Simulation summary

## mercury(II) sulfide in No. 186, +0.75% biaxial strain parallel to (0001)
WC results
wavenumber of the lowest-lying optical phonon at the Brillouin zone centre (negative if imaginary): 19.10 cm^-1

## rutile-type nickelous fluoride, (001) biaxial strain, ε∥ = +3%, ε⊥ = 0
LDA results
remark: doubtful
wavenumber of the lowest-lying optical phonon at the Brillouin zone centre (negative if imaginary): 151.7 cm^-1

## Ba6TiSiO10 in I-42m
MACE-MPA-0 (machine-learned potential) results
wavenumber of the lowest-lying optical phonon at the Brillouin zone centre (negative if imaginary): -34.65 cm^-1

## GeSSe in No. 156
r2SCAN+D3(BJ) results
wavenumber of the lowest-lying optical phonon at the Brillouin zone centre (negative if imaginary): 151.8 cm^-1

## trigonal Te in P3121, -1.5% uniaxial strain along [11-20]
LDA results
wavenumber of the lowest-lying optical phonon at the Brillouin zone centre (negative if imaginary): 77.43 cm^-1

## LaLuAl₂O₆ in No. 121, at a pressure of 1.5 GPa
PBE results
wavenumber of the lowest-lying optical phonon at the Brillouin zone centre (negative if imaginary): -151.2 cm^-1

## Ag₄CuNiSn₂ in No. 6
MACE-MPA-0 (machine-learned potential) results
wavenumber of the lowest-lying optical phonon at the Brillouin zone centre (negative if imaginary): 53.16 cm^-1

## LiTaNCl in No. 187
PET-OMat-S (machine-learned potential) results
wavenumber of the lowest-lying optical phonon at the Brillouin zone centre (negative if imaginary): 16.41 cm^-1